We ran DFT-PBEsol on monoclinic TaNb$_{3}$O$_{10}$ in Pm, No. 6 (remark: doubtful: it includes the strain energy of another functional's geometry) and found that its ΔH$_{mix}$ relative to Ta$_{2}$O$_{5}$ (Pbam) and Nb$_{2}$O$_{5}$ (Pbam) is 0.680 meV/atom.